Simulation summary

When tetragonal (P42/nmc) ZrO2 (clamped to the polar phase's (111) plane at +1% biaxial strain, in its own lowest orientation) is calculated with r2SCAN+rVV10 (remark: not checked against measurements), the shortest pseudocubic lattice parameter is 5.096 angstrom, the second-longest pseudocubic lattice parameter is 5.097 angstrom and the largest of the three pseudocubic cell lengths is 5.229 angstrom.